Computed values

[r2SCAN meta-GGA] wadeite-type Rb2TiSi3O9: net spin moment = 0.0 μB per atom
[r2SCAN+rVV10] antifluorite Ca2Si: net spin moment = 0.0 μB per atom